Calculated properties

r2SCAN on r2SCAN+rVV10 geometries run on 0.25 ML O(hcp)/Ru(0001)-(2×2), C atom (bonded to 3 C and Ru; one of 2 alike) of intact adsorbed Ru(EtCp)2, surface concentration Γ = 0.99 nm⁻² (remark: the hole is probably overscreened in this small cell) finished: Q_Bader of C (final state, incl. core-hole charge) = -1.18 e, Bader electrons gained by the adsorbate upon core-hole creation (overestimates the charge transfer) = 0.45
ωB97M-V//r2SCAN+rVV10 run on a-HfO2 (6.7 OH/nm²), reaction Ru(tmm)(CO)3 → Ru(tmm)(CO)2* + CO (Ru(tmm)(CO)3 = tricarbonyl(trimethylenemethane)ruthenium) at a full inhibitor layer of 3-hexyne (bound by hexyne + H* → C6H11*; 2.5 per nm²), slab cell with a surface area of 1.19 nm² (remark: not checked against measurements; one patch of a glass that a learned potential made; the separated products may be too high) finished: overall energy change of reaction from isolated reactants to isolated products = 1.77 eV
r2SCAN molecular dynamics run on rearranged form of amorphous SiO2 with F, one impact of a neutral 25 eV Cl atom, incident along the normal, on a line that passes 0.56 Å from F 1.4 Å below the top and 0.92 Å from Si 2.3 Å below the top, slab at 0 K (remark: the slab is thin for this impact; one trajectory, not a mean; a learned potential made the glass) finished: max. Cl depth relative to the highest host atom (positive below, negative above) = 1.89 angstrom
transition-state theory on optB88-vdW//r2SCAN+rVV10 run on bare Mo(110), MoO2Cl2 adsorbed on a full inhibitor layer of aniline (bound by aniline → C6H6N* + ½ H2; 2.6 per nm²), 1.54 nm² cell (remark: not checked against measurements; the adsorbed precursor is ionized, so this holds only at about one per cell; with estimated vibrations) finished: Arrhenius desorption activation energy of the intact molecule at 400 °C = 1.01 eV, log10 of the rate constant for non-dissociative desorption in s⁻¹ at 250 °C = 6.6, log10 of the rate constant for non-dissociative desorption in s⁻¹ at 400 °C = 8.8, log10 of the rate constant for non-dissociative desorption in s⁻¹ at 550 °C = 10.2
HSE06-D3(BJ)//r2SCAN+rVV10 run on bulk HfF4 in C2/c, etch reaction HfF4(s) + 3 CH4(g) → HfF(CH3)3(g) + 3 HF(g) (remark: only r2SCAN+rVV10 has a lab check's verdict) finished: overall reaction energy, normalised to the number of atoms removed = 9.24 eV
PBEsol on r2SCAN geometries run on hexagonal zirconium (Zr) in #194, Zr vacancy migration, self-diffusion finished: E_a for diffusion, equilibrium c_v = 2.67 eV
ωB97X-D3(BJ) run on gaseous ZnCl(OEt)⁻, doublet, anion of: chloro(ethoxo)zinc finished: E_ZPE = 1.906 eV
r2SCAN+rVV10 run on non-polar orthorhombic HfO2 (space group Pbcn) doped with 12.5 cat.% In and charge-balanced by oxygen vacancies on 3.12% of oxygen sites, fully relaxed, single Hf28In4O62 SQS finished: Bader charge of In (average) = 1.98 e, Bader charge of Hf (average) = 2.73 e, Bader charge of O (average) = -1.36 e